formula  symmetry  expt.  theory  result
ilmenite-type magnesium metastannate  -  -  DFT (r2SCAN)  K_0 160 GPa
(31-1) monoclinic CuHgInTe3 surface  Cm  -  r²SCAN+rVV10  surface energy 0.5 J/m^2
(102) tetragonal Cu2AlSi2 surface  P4/nmm  -  DFT (r2SCAN)  surface energy 0.8 J/m^2
Mn2ZnN  Cmcm  -  DFT (r2SCAN)  highest magnetic moment on any atom 3.05 Bohr magnetons; saturation magnetic polarisation J_s 0.00 T; unsigned degree of spin polarisation at E_F 0.00 %; FM stabilisation energy against the most favourable competing order -248 meV per magnetic atom
CsBe4P3  P4/mmm  -  perturbation theory (r²SCAN)  clamped-ion permittivity ε_∞ used for AMSET transport calculations 7.4
rhombohedral As4S10 (arsenic pentasulfide)  R3c  As2S5 (phase not stated): formation enthalpy = -35 kcal/mol (298 K)  DFT (r2SCAN)  formation energy 0.1 eV per atom
orthorhombic CaRh2O4  Pnma  -  strained cells' levels (r²SCAN, without spin-orbit coupling)  deformation potential Ξ of the conduction band 4.3 eV
lacunar spinel GaV4S8  F-43m  -  DFT (r2SCAN)  unsigned degree of spin polarisation at E_F 100 %; FM stabilisation energy against the most favourable competing order 13 meV per magnetic atom
cubic Ba2ZnTeO6  Fm-3m  -  DFT (r2SCAN)  aa component of the lattice thermal conductivity tensor at room temperature (BTE with r2SCAN force constants) 4.44 W/(m K); lattice contribution to the thermal conductivity along b at room temperature (Boltzmann transport, r2SCAN meta-GGA) 4.44 W/(m K); c-axis κ_lat at room temperature from first-principles Boltzmann transport (r²SCAN) 4.44 W/(m K); thermal-conductivity-weighted median phonon mean free path at room temperature from r2SCAN BTE calculations 15.7 nm; direction-averaged phonon thermal conductivity of the isotopically pure crystal at room temperature from the Boltzmann transport equation with r2SCAN 4.49 W/(m K); four-phonon contribution to the total scattering rate of heat-carrying phonons at room temperature (BTE, r2SCAN) 13.4 %
orthorhombic Y3SiTe2  Immm  -  r²SCAN+rVV10  volume per atom 28 Å³ per atom
(100) monoclinic AlMoO3 surface  C2/c  -  r²SCAN+U  surface energy 1.6 J/m^2
monoclinic SnV4O12  C2  -  DFT (r2SCAN)  K_0 45 GPa